Computed values

## TiN(111), with a full layer of F in the places of the next N, reaction Ru(tmm)(CO)3 → Ru(tmm)(CO)2* + CO (Ru(tmm)(CO)3 = tricarbonyl(trimethylenemethane)ruthenium), 0.93 nm² cell, gas at 10 Pa
transition-state theory on r²SCAN+rVV10 results
remark: this method missed its lab check on sticking probabilities; a higher saddle may lie on the way
log10 of the net rate per site in s⁻¹ at 150 °C, for this reaction in the absence of competing ones: -17.4
log10 of the net rate per site in s⁻¹ at 250 °C, for this reaction in the absence of competing ones: -13.9
log10 of the net rate per site in s⁻¹ at 350 °C, for this reaction in the absence of competing ones: -11.5
log10 of the net rate per site in s⁻¹ at 450 °C, for this reaction in the absence of competing ones: -9.7

## amorphous SiO2 film surface with an areal OH density of 4.1/nm², reaction O-[C5H13O2Si]* + Hf(MeCp)2Me(OMe) → O-Hf(MeCp)2(OMe)* + [C5H13O2Si]Me (Hf(MeCp)2Me(OMe) = methoxo(methyl)bis(methylcyclopentadienyl)hafnium) at a full inhibitor layer of trimethoxy(propyl)silane (bound by Si(nPr)(OMe)3 + H* → SiC5H13O2* + CH4O; 2.8 per nm²), 1.45 nm² cell, gas at 10 Pa
transition-state theory on rev-vdW-DF2//r²SCAN+rVV10 results
remark: not checked against measurements; from a constrained structure, not a true saddle; one patch of a glass that a learned potential made; the final products' energy is unknown; the slab has a lower form; with estimated vibrations
log10 of the net rate per site in s⁻¹ at 150 °C, for this reaction in the absence of competing ones: -44.3
log10 of the net rate per site in s⁻¹ at 250 °C, for this reaction in the absence of competing ones: -36.6
log10 of the net rate per site in s⁻¹ at 350 °C, for this reaction in the absence of competing ones: -31.3